First-principles data

orthorhombic ZnIn₄ON₄ (5 1 0) surface [Cmc2₁] / r2SCAN+rVV10 / surface energy: 1.54 J/m²
monoclinic magnesium niobium oxide (Mg₃Nb₂O₈) [C2/m], (1 1 1) facet / r2SCAN / surface energy: 1.04 J/m²
triclinic Ba₆Sr₃CaGe₄N₁₂ (1 0 -1) surface [P1] / r2SCAN / surface energy: 0.74 J/m²
cubic hafnium phosphide (Hf₃P₄) [I-43d], (1 1 1) facet / r2SCAN / surface energy: 1.16 J/m²
hexagonal barium strontium silver telluride (Ba₃Sr₃Ag₄Te₁₄) [P6₃/m], (0001) facet / r2SCAN+rVV10 / surface energy: 0.48 J/m²
HfAl4C4 [R-3m], (0001) surface / r2SCAN / surface energy: 1.21 J/m²
hexagonal yttrium zirconium beryllium boride (Y₂ZrBeB₅) [P-6m2], (0001) facet / r2SCAN / surface energy: 2.24 J/m²
trigonal strontium germanide (SrGe₈) [P-3m1], (0001) facet / r2SCAN / surface energy: 0.95 J/m²